First-principles data

Q: What does HSE06 give for InVSe2 (space group P-6m2)?
A: The density of states within about 0.4 eV of the Fermi energy is 0.425 states/eV per atom.

Q: What does TM give for TiRu5 (space group Amm2)?
A: The density of states within about 0.4 eV of the Fermi energy is 1.116 states/eV per atom.

Task: estimate the r2SCAN result for Zr4Ti4SiGe3 (space group I4mm).
Answer: density of states within about 0.4 eV of the Fermi energy 0.772 states/eV per atom, highest Gamma-point phonon wavenumber of the calculated cell 345.6 cm⁻¹ and formation energy referenced to the P4/nmm phases of ZrTiSi and ZrTiGe -0.167 meV per atom

Q: What does HSE12 give for AuZn (space group Pmma) (remark: doubtful)?
A: The density of states within about 0.4 eV of the Fermi energy is 0.191 states/eV per atom and the highest Gamma-point phonon wavenumber of the calculated cell is 169.7 cm⁻¹.

Q: What does mBEEF give for Y2Zr2Ir4AlGa (space group C222)?
A: The density of states within about 0.4 eV of the Fermi energy is 0.673 states/eV per atom.

Task: estimate the PBEsol result for MnPd3O6 (space group Cmmm).
Answer: density of states within about 0.4 eV of the Fermi energy 0.358 states/eV per atom, spin polarization near E_F -23.20 %, highest Gamma-point phonon wavenumber of the calculated cell 711.9 cm⁻¹ and largest local spin magnetic moment μ_spin 3.548 μ_B

Q: What does GW (G₀W₀@PBE) give for WAl (space group Pm-3m)?
A: The density of states within about 0.4 eV of the Fermi energy is 1.125 states/eV per atom.

Q: What does r2SCAN give for MgLaY (space group I4mm) (sheared by +2.25% between the [110] and [001] axes)?
A: The density of states within about 0.4 eV of the Fermi energy is 1.150 states/eV per atom, the E_strain is 1.673 meV per atom and the shearing stress (τ) is 0.770 GPa.

Task: estimate the r²SCAN+SOC result for ZrNb2ReS8 (space group P3m1) (+1.6% (0001) biaxial strain) (remark: doubtful: the cells may be in different spin or electronic states, so their differences needn't come from the stated change).
Answer: density of states within about 0.4 eV of the Fermi energy 0.449 states/eV per atom and largest local spin magnetic moment μ_spin 0.541 μ_B

Task: estimate the PBEsol result for SrCaAu2Zn2 (space group C2/m).
Answer: density of states within about 0.4 eV of the Fermi energy 0.550 states/eV per atom and highest Gamma-point phonon wavenumber of the calculated cell 197.4 cm⁻¹

Q: What does r2SCAN give for Mg2RuGa3 (space group R-3m)?
A: The density of states within about 0.4 eV of the Fermi energy is 0.378 states/eV per atom.

Task: estimate the PBEsol result for Zn2Sn2AsBi3 (space group C2).
Answer: density of states within about 0.4 eV of the Fermi energy 0.121 states/eV per atom and highest Gamma-point phonon wavenumber of the calculated cell 228.6 cm⁻¹

Task: estimate the MGGAC result for TaNb2WO6 (space group R3).
Answer: density of states within about 0.4 eV of the Fermi energy 0.568 states/eV per atom

Q: What does r2SCAN give for TaCu3 (space group P4/mmm)?
A: The density of states within about 0.4 eV of the Fermi energy is 1.255 states/eV per atom and the highest Gamma-point phonon wavenumber of the calculated cell is 180.2 cm⁻¹.

Q: What does PBEsol give for Ba3Ti2S6 (space group I4/mmm)?
A: The density of states within about 0.4 eV of the Fermi energy is 0.622 states/eV per atom, the spin polarization near E_F is 8.18 % and the largest local spin magnetic moment μ_spin is 0.095 μ_B.

Task: estimate the BEEF-vdW result for Sc6As2PSe3 (space group C2/m).
Answer: density of states within about 0.4 eV of the Fermi energy 0.450 states/eV per atom

Task: estimate the HSE06+D3(BJ) result for Ti3Te4S2 (space group P1).
Answer: density of states within about 0.4 eV of the Fermi energy 0.314 states/eV per atom

Q: What does PBEsol give for Au3Ga (space group Pm-3m)?
A: The density of states within about 0.4 eV of the Fermi energy is 0.385 states/eV per atom and the highest Gamma-point phonon wavenumber of the calculated cell is 165.5 cm⁻¹.

Q: What does HSEsol give for ScCdSn (space group Cmcm)?
A: The density of states within about 0.4 eV of the Fermi energy is 0.356 states/eV per atom.

Task: estimate the r²SCAN+rVV10 result for PtPdCoNi3 (space group R3m).
Answer: density of states within about 0.4 eV of the Fermi energy 1.070 states/eV per atom, spin polarization near E_F -75.98 % and largest local spin magnetic moment μ_spin 2.153 μ_B

Q: What does PBEsol give for CdHg3O4 (space group Pm-3m)?
A: The density of states within about 0.4 eV of the Fermi energy is 0.276 states/eV per atom and the highest Gamma-point phonon wavenumber of the calculated cell is 325.6 cm⁻¹.

Q: What does MS-PBEl give for Ta4W4TiRu (space group P-1)?
A: The density of states within about 0.4 eV of the Fermi energy is 0.645 states/eV per atom.

Task: estimate the WC result for Ca5NbO6 (space group C2/m) (under uniaxial strain of +1.2% in the [100] direction).
Answer: density of states within about 0.4 eV of the Fermi energy 0.476 states/eV per atom

Q: What does HSE06 give for TaNi2 (space group Cmcm) (at the lattice parameters of TaPt2)?
A: The density of states within about 0.4 eV of the Fermi energy is 0.338 states/eV per atom and the highest Gamma-point phonon wavenumber of the calculated cell is 190.5 cm⁻¹.